First-principles data

Q: What does DFT (r2SCAN) give for K2Na3(CN2)2(N3) (space group P1)?
A: The static dielectric constant ε$_0$ is 8.

Q: What does DFT (r2SCAN) give for PdTe (space group Fm-3m)?
A: The hyperbolic bandwidth is 0.00 eV, the chroma C* is 36, the color coordinate L* is 93, the colour coordinate a* is -7, the b* component in CIE L*a*b* color space is 36 and the lowest of the three principal plasma energies is 8.59 eV.

Q: What does rev-vdW-DF2 give for Sn$_2$BF$_4$Cl$_3$ (space group P31m, no. 157)?
A: The net magnetic moment μ is 0.0 μ_B/atom.

When Mg2GeO4 (Fd-3m) is measured, the density is 4.389 g/cm³ (spinel, single crystal, 298 K). When Mg2GeO4 (spinel, Fd-3m) is measured, the optical gap is 5.1 eV (film, spectroscopic ellipsometry).
Q: What does hybrid DFT (HSE06) give for Mg$_2$GeO$_4$ (space group Fd$\bar{3}$m, no. 227)?
A: The calculated E$_g$ (direct) is 5.25 eV, the D$_{calc}$ is 4.39 g cm⁻³ and the E$_{hull}$ (compound itself excluded from the hull) is -32 meV per atom.